Simulation summary

* SiOxNy glass (O:N = 66:34): DFT (r2SCAN) (remark: a learned potential made the glass) static dielectric constant 5.02